crystal	symmetry	case	theory	calculated VBM–CBM gap [eV]	measured
ordered Cs0.5Rb0.5I	-	(11-20)-oriented film, about 11 Å thick ({110} on the underlying cubic axes)	revPBE+D3(BJ)	3.58	-
(11-20) CuPt-ordered In0.5Ga0.5Sb surface	-	4.4 Å film	LDA	0.97	bulk In0.5Ga0.5Sb (alloy, F-43m): band gap 0.43 eV
VBr3	-	two-dimensional crystal	PBE	0.00	-
tetragonal NbWO4	#113	-	HSE06	0.00	-
(100) monoclinic ordered TiSi1.5Ge0.5 surface	#5	6.4 Å film	PBE	0.00	-
(100) tetragonal CaN2 surface	#139	3.6 Å film	PBE	0.00	-
Mg2SnO4	Pbam	(100) surface, 5.2 Å film	PBE+D3	2.00	-
(11-20) trigonal Ge3Si2C surface	#156	3.7 Å film	PBE+D3(BJ)	0.45	-